Crystal  Method  Remark  Result
B1 LiH(100) deposited on cubic Si(110), fit 4  r2SCAN+rVV10  -  ideal work of separation 0.767 J/m^2; smallest cross-interface atomic separation 1.54 Å; interface dipole barrier -1.63 eV
rutile-type IrO2(110) deposited on orthorhombic perovskite BaTiO3(100)  r2SCAN+rVV10  this method failed a lab check: work of separation  ideal work of separation 2.17 J/m^2
tetragonal PbTiO3(100) deposited on cubic CdTe(110)  r2SCAN+rVV10  -  ideal work of separation 0.339 J/m^2; smallest cross-interface atomic separation 2.29 Å; interface dipole barrier -0.605 eV
body-centered cubic Na(110) deposited on monoclinic NbSe3(10-1)  r2SCAN+rVV10  -  ideal work of separation 1.13 J/m^2; smallest cross-interface atomic separation 2.77 Å; contact potential across the interface -1.83 eV